DFT results

compound & method & work of adhesion to Ag(111) (r2SCAN+rVV10) [J m-2] & γ_int with Ag(111) (r²SCAN+rVV10) [J m-2] & wetting ratio with the silver (111) surface calculated using r2SCAN with the rVV10 van der Waals correction \\
\hline
chalcopyrite BeGeN2 & r2SCAN+rVV10 & 1.45 & 2.29 & 0.62 \\